Simulation summary

We ran r2SCAN+rVV10 on BaCoO2 (Cmcm) and found that its largest single-site spin moment (m_max) is 0.924 Bohr magnetons.